DFT results

* monoclinic Ta2PdS5 (tantalum palladium sulfide) in C2/m: DFT-r2SCAN reflectance at 450 nm 32 %, reflectance at 550 nm 30 %, reflectance at 633 nm 29 %, reflectance at 650 nm 29 %
* tetragonal Y3Rh2Pt intermetallic in P4/mmm: DFT-r2SCAN reflectance at 450 nm 34 %, reflectance at 550 nm 47 %, reflectance at 633 nm 57 %, reflectance at 650 nm 59 %
* orthorhombic Ca2Pd intermetallic in Pnma: DFT-r2SCAN reflectance at 450 nm 39 %, reflectance at 550 nm 56 %, reflectance at 633 nm 67 %, reflectance at 650 nm 68 %
* trigonal ordered Ba0.5Sr0.5PdAs in P-3m1: r²SCAN+rVV10 reflectance at 450 nm 44 %, reflectance at 550 nm 33 %, reflectance at 633 nm 45 %, reflectance at 650 nm 47 %
* monoclinic Ca5Au2 intermetallic in C2/c: DFT-r2SCAN reflectance at 450 nm 66 %, reflectance at 550 nm 67 %, reflectance at 633 nm 65 %, reflectance at 650 nm 65 %
* hexagonal YPd2Ag3 intermetallic in P6/mmm: DFT-r2SCAN reflectance at 450 nm 48 %, reflectance at 550 nm 46 %, reflectance at 633 nm 54 %, reflectance at 650 nm 56 %
* Sc4Pd2PtAg in R-3m: DFT-r2SCAN reflectance at 450 nm 25 %, reflectance at 550 nm 41 %, reflectance at 633 nm 59 %, reflectance at 650 nm 61 %
* tetragonal Pd2Si (palladium silicide) in P4/nmm: DFT-r2SCAN reflectance at 450 nm 47 %, reflectance at 550 nm 56 %, reflectance at 633 nm 60 %, reflectance at 650 nm 60 %
* cubic W in Pm-3n: DFT-r2SCAN reflectance at 450 nm 56 %, reflectance at 550 nm 62 %, reflectance at 633 nm 64 %, reflectance at 650 nm 64 %
* monoclinic Pd5Cu2Au4 intermetallic in C2/m: DFT-r2SCAN reflectance at 450 nm 54 %, reflectance at 550 nm 60 %, reflectance at 633 nm 64 %, reflectance at 650 nm 65 %
* tetragonal BaSr2CaRh intermetallic in P4/mmm: DFT-r2SCAN reflectance at 450 nm 55 %, reflectance at 550 nm 46 %, reflectance at 633 nm 46 %, reflectance at 650 nm 46 %
* tetragonal Nb5W4Rh intermetallic in P4/mmm: DFT-r2SCAN reflectance at 450 nm 55 %, reflectance at 550 nm 58 %, reflectance at 633 nm 65 %, reflectance at 650 nm 66 %
* hexagonal Zr6CuSn2 intermetallic in P-62m: DFT-r2SCAN reflectance at 450 nm 41 %, reflectance at 550 nm 54 %, reflectance at 633 nm 53 %, reflectance at 650 nm 52 %
* orthorhombic Y6Ir5Zn intermetallic in Immm: DFT-r2SCAN reflectance at 450 nm 35 %, reflectance at 550 nm 45 %, reflectance at 633 nm 59 %, reflectance at 650 nm 61 %
* SrMg3Al8 in P3m1: DFT-r2SCAN reflectance at 450 nm 78 %, reflectance at 550 nm 77 %, reflectance at 633 nm 78 %, reflectance at 650 nm 78 %
* tetragonal LaTiNbIr2 intermetallic in I-4m2: DFT-r2SCAN reflectance at 450 nm 42 %, reflectance at 550 nm 53 %, reflectance at 633 nm 54 %, reflectance at 650 nm 54 %
* tetragonal ZnZr8N4 (zinc zirconium nitride) in I4/m: DFT-r2SCAN reflectance at 450 nm 45 %, reflectance at 550 nm 50 %, reflectance at 633 nm 53 %, reflectance at 650 nm 53 %
* monoclinic Ni2Ru2Ir intermetallic in P2_1/m: DFT-r2SCAN reflectance at 450 nm 70 %, reflectance at 550 nm 70 %, reflectance at 633 nm 71 %, reflectance at 650 nm 71 %
* TaMoGa in I4mm: DFT-r2SCAN reflectance at 450 nm 52 %, reflectance at 550 nm 52 %, reflectance at 633 nm 54 %, reflectance at 650 nm 54 %
* tetragonal Ba2AgGa7 intermetallic in P-4m2: DFT-r2SCAN reflectance at 450 nm 57 %, reflectance at 550 nm 58 %, reflectance at 633 nm 58 %, reflectance at 650 nm 57 %
* tetragonal CaPt2ZnGa intermetallic in I-4m2: DFT-r2SCAN reflectance at 450 nm 52 %, reflectance at 550 nm 53 %, reflectance at 633 nm 59 %, reflectance at 650 nm 60 %
* tetragonal HfPdPtCu intermetallic in I-4m2: DFT-r2SCAN reflectance at 450 nm 54 %, reflectance at 550 nm 49 %, reflectance at 633 nm 52 %, reflectance at 650 nm 53 %
* Y5Rh4In in P4/mmm: DFT-r2SCAN reflectance at 450 nm 41 %, reflectance at 550 nm 42 %, reflectance at 633 nm 49 %, reflectance at 650 nm 51 %
* monoclinic Rh4Pt3Sn intermetallic in C2/m: DFT-r2SCAN reflectance at 450 nm 64 %, reflectance at 550 nm 70 %, reflectance at 633 nm 74 %, reflectance at 650 nm 75 %
* orthorhombic Ca4Ga3Ge (calcium gallium germanide) in Pmm2: DFT-r2SCAN reflectance at 450 nm 40 %, reflectance at 550 nm 50 %, reflectance at 633 nm 46 %, reflectance at 650 nm 44 %
* cubic CaLaCuZn intermetallic in F-43m: DFT-r2SCAN reflectance at 450 nm 51 %, reflectance at 550 nm 53 %, reflectance at 633 nm 51 %, reflectance at 650 nm 51 %
* monoclinic Sr2AuGa intermetallic in P2_1/m: DFT-r2SCAN reflectance at 450 nm 37 %, reflectance at 550 nm 47 %, reflectance at 633 nm 58 %, reflectance at 650 nm 60 %
* tetragonal YAu2Al2 intermetallic in P4/nmm: DFT-r2SCAN reflectance at 450 nm 45 %, reflectance at 550 nm 46 %, reflectance at 633 nm 57 %, reflectance at 650 nm 59 %
* tetragonal Ag2CuGaSe4 (silver copper gallium selenide) in I-4: DFT-r2SCAN reflectance at 450 nm 14 %, reflectance at 550 nm 4 %, reflectance at 633 nm 15 %, reflectance at 650 nm 24 %
* orthorhombic Y2RhIr4B4 (yttrium rhodium iridium boride) in Fmmm: DFT-r2SCAN reflectance at 450 nm 47 %, reflectance at 550 nm 51 %, reflectance at 633 nm 50 %, reflectance at 650 nm 50 %
* AuIn3Ga3Ge2 in P-62m: DFT-r2SCAN reflectance at 450 nm 81 %, reflectance at 550 nm 82 %, reflectance at 633 nm 80 %, reflectance at 650 nm 80 %
* tetragonal ordered Hf0.8Ti0.2C in I4/m: DFT-r2SCAN reflectance at 450 nm 40 %, reflectance at 550 nm 43 %, reflectance at 633 nm 45 %, reflectance at 650 nm 46 %